Al2Ir3Mn in P-3m1, ferromagnetic alignment by DFT-PBEsol → net magnetization 0.67 μ_B/atom
GaAlPd5Ca in Cmcm by DFT-PBEsol → heat of formation -0.73 eV per atom
Ru2CoSb in Fm-3m, +1% equibiaxial strain in (111) by r²SCAN+rVV10 → net magnetization 0.60 μ_B/atom
Hf2V3Cu in R-3m by DFT-PBEsol → volume per atom 15.5 A^3/atom